We ran PBEsol on HSE06 geometries on Rh at the Ge position (RhGe) in argutite (GeO2) (charge +1, spin 1, about D2h symmetry, nucleus: Ge with 6 O at 1.85 to 1.91 Å, 2.93 Å from the atom with the most spin, mean of 2 alike) and found that its nuclear quadrupole coupling constant C_Q of ⁷³Ge is 18.2 MHz and its integrated spin magnetization in the atom's Voronoi volume is -0.003 electrons.